r2SCAN+rVV10 gives PaIn₂TlSe₄ in P2/m, monoclinic a nearest neighbours (Pa–Se) of 2.82 Å, a nearest neighbours (In–Se) of 2.93 Å and a nearest neighbours (Tl–Se) of 3.22 Å.
r2SCAN+rVV10 predicts that AlLiRb₂P₂ in Ibam, orthorhombic has a quadrupole coupling size (Li) of 0.132 MHz, a highest NQR line (Li) of 0.066 MHz, a field gradient Vzz (Al) of 0.25 ×10²¹ V/m², a field gradient's asymmetry (Al) of 0.32, a quadrupole coupling size (Al) of 0.883 MHz and a highest NQR line (Al) of 0.260 MHz.